Q: What does r²SCAN give for orthorhombic ScSbO4 in Cmmm?
A: The one-dimensional r.m.s. amplitude of vibration of scandium atoms at 298 K is 0.062 Å, the one-dimensional r.m.s. amplitude of vibration of antimony atoms at 298 K is 0.052 Å and the one-dimensional r.m.s. amplitude of vibration of oxygen atoms at 298 K is 0.073 Å.

Q: What does r²SCAN give for hexagonal Sc2CuAgO4 in P-6m2?
A: The one-dimensional r.m.s. amplitude of vibration of silver atoms at 298 K is 0.110 Å, the one-dimensional r.m.s. amplitude of vibration of copper atoms at 298 K is 0.120 Å, the one-dimensional r.m.s. amplitude of vibration of scandium atoms at 298 K is 0.075 Å and the one-dimensional r.m.s. amplitude of vibration of oxygen atoms at 298 K is 0.077 Å.

Task: estimate the r²SCAN result for cubic ScCu3Ba4O9 in Pm-3n.
Answer: one-dimensional r.m.s. amplitude of vibration of barium atoms at 298 K 0.075 Å, one-dimensional r.m.s. amplitude of vibration of copper atoms at 298 K 0.067 Å, one-dimensional r.m.s. amplitude of vibration of scandium atoms at 298 K 0.066 Å and one-dimensional r.m.s. amplitude of vibration of oxygen atoms at 298 K 0.086 Å

Task: estimate the r²SCAN+U result for rhombohedral NiTe6O13 in R-3.
Answer: one-dimensional r.m.s. amplitude of vibration of nickel atoms at 298 K 0.083 Å, one-dimensional r.m.s. amplitude of vibration of tellurium atoms at 298 K 0.087 Å and one-dimensional r.m.s. amplitude of vibration of oxygen atoms at 298 K 0.104 Å

Q: What does r²SCAN+rVV10 give for tetragonal AlIn2As3 in I-4m2?
A: The one-dimensional r.m.s. amplitude of vibration of indium atoms at 298 K is 0.106 Å, the one-dimensional r.m.s. amplitude of vibration of aluminum atoms at 298 K is 0.098 Å and the one-dimensional r.m.s. amplitude of vibration of arsenic atoms at 298 K is 0.096 Å.

Task: estimate the r²SCAN result for monoclinic Sn2CaF6 in C2/c.
Answer: one-dimensional r.m.s. amplitude of vibration of calcium atoms at 298 K 0.123 Å, one-dimensional r.m.s. amplitude of vibration of tin atoms at 298 K 0.128 Å and one-dimensional r.m.s. amplitude of vibration of fluorine atoms at 298 K 0.147 Å

Task: estimate the r²SCAN+rVV10 result for CsHoCoSe3 in Cmcm.
Answer: one-dimensional r.m.s. amplitude of vibration of cesium atoms at 298 K 0.147 Å, one-dimensional r.m.s. amplitude of vibration of holmium atoms at 298 K 0.102 Å, one-dimensional r.m.s. amplitude of vibration of cobalt atoms at 298 K 0.110 Å and one-dimensional r.m.s. amplitude of vibration of selenium atoms at 298 K 0.106 Å

Task: estimate the r²SCAN result for trigonal La2O2Se in P-3m1.
Answer: one-dimensional r.m.s. amplitude of vibration of lanthanum atoms at 298 K 0.070 Å, one-dimensional r.m.s. amplitude of vibration of oxygen atoms at 298 K 0.087 Å and one-dimensional r.m.s. amplitude of vibration of selenium atoms at 298 K 0.082 Å

Q: What does r²SCAN+rVV10 give for triclinic ZnBi2F12 in P-1?
A: The one-dimensional r.m.s. amplitude of vibration of bismuth atoms at 298 K is 0.103 Å, the one-dimensional r.m.s. amplitude of vibration of zinc atoms at 298 K is 0.111 Å and the one-dimensional r.m.s. amplitude of vibration of fluorine atoms at 298 K is 0.137 Å.

Q: What does r²SCAN give for monoclinic TaLi5O5 in C2/m?
A: The one-dimensional r.m.s. amplitude of vibration of lithium atoms at 298 K is 0.107 Å, the one-dimensional r.m.s. amplitude of vibration of tantalum atoms at 298 K is 0.060 Å and the one-dimensional r.m.s. amplitude of vibration of oxygen atoms at 298 K is 0.085 Å.

Task: estimate the r²SCAN result for orthorhombic CrZn3N4 in Pmn2_1.
Answer: one-dimensional r.m.s. amplitude of vibration of zinc atoms at 298 K 0.078 Å, one-dimensional r.m.s. amplitude of vibration of chromium atoms at 298 K 0.057 Å and one-dimensional r.m.s. amplitude of vibration of nitrogen atoms at 298 K 0.073 Å

Q: What does r²SCAN give for monoclinic WMgYNaO6 in P2_1?
A: The one-dimensional r.m.s. amplitude of vibration of sodium atoms at 298 K is 0.112 Å, the one-dimensional r.m.s. amplitude of vibration of yttrium atoms at 298 K is 0.067 Å, the one-dimensional r.m.s. amplitude of vibration of magnesium atoms at 298 K is 0.070 Å, the one-dimensional r.m.s. amplitude of vibration of tungsten atoms at 298 K is 0.056 Å and the one-dimensional r.m.s. amplitude of vibration of oxygen atoms at 298 K is 0.079 Å.

Q: What does r²SCAN give for Zr(AsO4)F in C2/m?
A: The one-dimensional r.m.s. amplitude of vibration of zirconium atoms at 298 K is 0.065 Å, the one-dimensional r.m.s. amplitude of vibration of arsenic atoms at 298 K is 0.063 Å, the one-dimensional r.m.s. amplitude of vibration of oxygen atoms at 298 K is 0.096 Å and the one-dimensional r.m.s. amplitude of vibration of fluorine atoms at 298 K is 0.106 Å.

Task: estimate the r²SCAN result for orthorhombic InNbTe2O8 in Pca2_1.
Answer: one-dimensional r.m.s. amplitude of vibration of indium atoms at 298 K 0.086 Å, one-dimensional r.m.s. amplitude of vibration of niobium atoms at 298 K 0.068 Å, one-dimensional r.m.s. amplitude of vibration of tellurium atoms at 298 K 0.078 Å and one-dimensional r.m.s. amplitude of vibration of oxygen atoms at 298 K 0.101 Å

Q: What does r²SCAN+U give for monoclinic VSrO3 in P2_1/m?
A: The one-dimensional r.m.s. amplitude of vibration of strontium atoms at 298 K is 0.091 Å, the one-dimensional r.m.s. amplitude of vibration of vanadium atoms at 298 K is 0.076 Å and the one-dimensional r.m.s. amplitude of vibration of oxygen atoms at 298 K is 0.098 Å.

Q: What does r²SCAN give for cubic Zn3CdS4 in P-43m?
A: The one-dimensional r.m.s. amplitude of vibration of cadmium atoms at 298 K is 0.114 Å, the one-dimensional r.m.s. amplitude of vibration of zinc atoms at 298 K is 0.108 Å and the one-dimensional r.m.s. amplitude of vibration of sulfur atoms at 298 K is 0.096 Å.

Q: What does r²SCAN give for rhombohedral PdBa3NaO6 in R-3c?
A: The one-dimensional r.m.s. amplitude of vibration of sodium atoms at 298 K is 0.102 Å, the one-dimensional r.m.s. amplitude of vibration of barium atoms at 298 K is 0.083 Å, the one-dimensional r.m.s. amplitude of vibration of palladium atoms at 298 K is 0.063 Å and the one-dimensional r.m.s. amplitude of vibration of oxygen atoms at 298 K is 0.091 Å.

Task: estimate the r²SCAN result for hexagonal Rh3W in P6_3/mmc.
Answer: one-dimensional r.m.s. amplitude of vibration of tungsten atoms at 298 K 0.052 Å and one-dimensional r.m.s. amplitude of vibration of rhodium atoms at 298 K 0.054 Å

Task: estimate the r²SCAN result for trigonal GdLi3Sb2 in P-3m1.
Answer: one-dimensional r.m.s. amplitude of vibration of lithium atoms at 298 K 0.143 Å, one-dimensional r.m.s. amplitude of vibration of gadolinium atoms at 298 K 0.090 Å and one-dimensional r.m.s. amplitude of vibration of antimony atoms at 298 K 0.090 Å

Q: What does r²SCAN give for Al2SiS in I-42d?
A: The one-dimensional r.m.s. amplitude of vibration of aluminum atoms at 298 K is 0.098 Å, the one-dimensional r.m.s. amplitude of vibration of silicon atoms at 298 K is 0.094 Å and the one-dimensional r.m.s. amplitude of vibration of sulfur atoms at 298 K is 0.089 Å.

Q: What does r²SCAN give for rhombohedral ScNaS2 in R-3m?
A: The one-dimensional r.m.s. amplitude of vibration of sodium atoms at 298 K is 0.121 Å, the one-dimensional r.m.s. amplitude of vibration of scandium atoms at 298 K is 0.085 Å and the one-dimensional r.m.s. amplitude of vibration of sulfur atoms at 298 K is 0.085 Å.

Task: estimate the r²SCAN result for tetragonal AuLi3O3 in P4_2/mnm.
Answer: one-dimensional r.m.s. amplitude of vibration of lithium atoms at 298 K 0.125 Å, one-dimensional r.m.s. amplitude of vibration of gold atoms at 298 K 0.077 Å and one-dimensional r.m.s. amplitude of vibration of oxygen atoms at 298 K 0.090 Å

Task: estimate the r²SCAN result for Li3AuS2 in Ibam.
Answer: one-dimensional r.m.s. amplitude of vibration of lithium atoms at 298 K 0.140 Å, one-dimensional r.m.s. amplitude of vibration of gold atoms at 298 K 0.116 Å and one-dimensional r.m.s. amplitude of vibration of sulfur atoms at 298 K 0.107 Å

Task: estimate the r²SCAN+rVV10 result for orthorhombic perovskite CaCsI3.
Answer: one-dimensional r.m.s. amplitude of vibration of cesium atoms at 298 K 0.218 Å, one-dimensional r.m.s. amplitude of vibration of calcium atoms at 298 K 0.140 Å and one-dimensional r.m.s. amplitude of vibration of iodine atoms at 298 K 0.193 Å

Task: estimate the r²SCAN result for BeTe in F-43m.
Answer: one-dimensional r.m.s. amplitude of vibration of beryllium atoms at 298 K 0.099 Å and one-dimensional r.m.s. amplitude of vibration of tellurium atoms at 298 K 0.082 Å

Task: estimate the r²SCAN result for cubic Co5LiS8 in F-43m.
Answer: one-dimensional r.m.s. amplitude of vibration of lithium atoms at 298 K 0.112 Å, one-dimensional r.m.s. amplitude of vibration of cobalt atoms at 298 K 0.076 Å and one-dimensional r.m.s. amplitude of vibration of sulfur atoms at 298 K 0.080 Å

Q: What does r²SCAN give for MgGaF5 in C2221?
A: The one-dimensional r.m.s. amplitude of vibration of magnesium atoms at 298 K is 0.079 Å, the one-dimensional r.m.s. amplitude of vibration of gallium atoms at 298 K is 0.073 Å and the one-dimensional r.m.s. amplitude of vibration of fluorine atoms at 298 K is 0.095 Å.

Task: estimate the r²SCAN+rVV10 result for rhombohedral Rb8I4Br3Cl in R-3m.
Answer: one-dimensional r.m.s. amplitude of vibration of rubidium atoms at 298 K 0.181 Å, one-dimensional r.m.s. amplitude of vibration of iodine atoms at 298 K 0.182 Å, one-dimensional r.m.s. amplitude of vibration of bromine atoms at 298 K 0.180 Å and one-dimensional r.m.s. amplitude of vibration of chlorine atoms at 298 K 0.186 Å

Q: What does r²SCAN give for tetragonal ZnBeGe2As4 in I-42m?
A: The one-dimensional r.m.s. amplitude of vibration of beryllium atoms at 298 K is 0.095 Å, the one-dimensional r.m.s. amplitude of vibration of zinc atoms at 298 K is 0.097 Å, the one-dimensional r.m.s. amplitude of vibration of germanium atoms at 298 K is 0.083 Å and the one-dimensional r.m.s. amplitude of vibration of arsenic atoms at 298 K is 0.082 Å.

Q: What does r²SCAN+rVV10 give for monoclinic GaCuTeSe in Cc?
A: The one-dimensional r.m.s. amplitude of vibration of copper atoms at 298 K is 0.124 Å, the one-dimensional r.m.s. amplitude of vibration of gallium atoms at 298 K is 0.103 Å, the one-dimensional r.m.s. amplitude of vibration of tellurium atoms at 298 K is 0.098 Å and the one-dimensional r.m.s. amplitude of vibration of selenium atoms at 298 K is 0.098 Å.

Q: What does r²SCAN+rVV10 give for orthorhombic Sb2Se3?
A: The one-dimensional r.m.s. amplitude of vibration of antimony atoms at 298 K is 0.132 Å and the one-dimensional r.m.s. amplitude of vibration of selenium atoms at 298 K is 0.120 Å.

Q: What does r²SCAN give for tetragonal AgBa2TeO6 in I4/m?
A: The one-dimensional r.m.s. amplitude of vibration of silver atoms at 298 K is 0.079 Å, the one-dimensional r.m.s. amplitude of vibration of barium atoms at 298 K is 0.091 Å, the one-dimensional r.m.s. amplitude of vibration of tellurium atoms at 298 K is 0.066 Å and the one-dimensional r.m.s. amplitude of vibration of oxygen atoms at 298 K is 0.108 Å.